{"formula": "Ag2ScCa", "sg": "P4/mmm, no. 123", "case": "start: r²SCAN", "xc": "G0W0@r2SCAN", "G0W0 electron lifetime at 2 eV [fs]": 3.8, "electron IMFP at 2 eV (G0W0) [nm]": 0.7, "quasihole lifetime at 2 eV from one-shot GW [fs]": 3.4, "hole IMFP at 2 eV (G0W0) [nm]": 2.0, "electron IMFP at 5 eV (G0W0) [nm]": 0.3}
{"formula": "GaZn2Cu3", "sg": "P2/c, no. 13", "xc": "G0W0@r2SCAN", "G0W0 electron lifetime at 2 eV [fs]": 22.6, "electron IMFP at 2 eV (G0W0) [nm]": 20.3, "electron IMFP at 5 eV (G0W0) [nm]": 4.7, "quasihole lifetime at 2 eV from one-shot GW [fs]": 15.3, "hole IMFP at 2 eV (G0W0) [nm]": 8.7}